Simulation summary

Crystal & Space group & System & Method & ΔE$_f$ [eV] \\
\hline
ThZrTiO6 & Cm & neutral Th vacancy, 36-atom cell, from the pure elements & HSE06 & 19.32 \\